Within r2SCAN+U, CeMn2GaO6 (R3) is found to have an average volume per atom of 11.4 Å³ per atom.
Within r²SCAN, La2Rh4PtGe3 (P-4m2) is found to have a shortest Rh–Ge distance of 2.42 Å, a shortest Rh–Pt distance of 2.61 Å and a shortest La–Rh distance of 3.16 Å.
YPd4CuSn2 (R-3m) was studied in r²SCAN, where its hyperbolic window width equals 0.00 eV and its average interband contribution to Im(ε) in the 800–2500 nm range equals 29.
Within r²SCAN, MgRh2Se4 (Fd-3m) is found to have a shear modulus of 31.5 GPa, a Young's modulus of 84.5 GPa, a Poisson's ratio of 0.34, a mass density of 6.06 g cm⁻³, a bulk modulus B of 88.4 GPa and a universal elastic anisotropy index of 0.43.
CsMoBr6 (C2/c) was studied in HSE06, where its calculated lowest direct bandgap equals 1.01 eV.
CsRbSiS3 (C2/m) was studied in r2SCAN+rVV10, where its me* (DOS) equals 1.7 mₑ, its effective density of states in the conduction band at 300 K equals 5.4e+19 per cm³, its energy of the next conduction band above the lowest one equals 0.53 eV, its effective mass (holes) equals 6.1 mₑ, its valence-band density-of-states effective mass equals 9.5 mₑ and its Nv at 300 K equals 7.3e+20 per cm³.
Zr2CrNiIr2Al2 (P-4m2) was studied in r²SCAN, where its DOS(EF) (with SOC) equals 0.20 per eV per atom and its cohesive energy per atom with spin-orbit coupling (SOC) equals 5.63 eV atom⁻¹.
RbCuS (Pnma) was studied in r2SCAN + SOC, where its spin splitting ΔEVB equals 0.00 meV, its valence-band spin-splitting coefficient α equals 0.00 eV Å, its conduction-band spin splitting equals 0.00 meV and its spin-splitting parameter α of the conduction band equals 0.00 eV Å.